DFT results

- thermal ALD of PtSi on Si-terminated PtSi(011) (axes b < a < c) from Pt(CH3)3Cp, then SiH2Cl2, doses: 10 Pa for 2 s then 100 Pa for 10 s, with 5 s purges: a mean-field microkinetic model on rev-vdW-DF2 (worse than guessing on published processes) (remark: this model missed its lab check; the model has no sink for the precursor's carbon, so any that stays limits growth; some by-products' volatility is assumed; no growth of PtSi, with solid SiC favoured; that may be false, as this functional puts deposition too far uphill; not yet steady) net Pt growth per cycle (100 °C) 0.00 atoms/nm², net Si growth per cycle (100 °C) 0.00 atoms/nm²